First-principles data

| compound | space group | theory | theoretical band gap [eV] |
|---|---|---|---|
| VZnLiF₆ | P321, No. 150 | HSE06 | 3.69 |